{"compound": "Mg14CoVO16", "space_group": "P4/mmm", "method": "r²SCAN+U", "enthalpy of formation [eV per atom]": -2.87}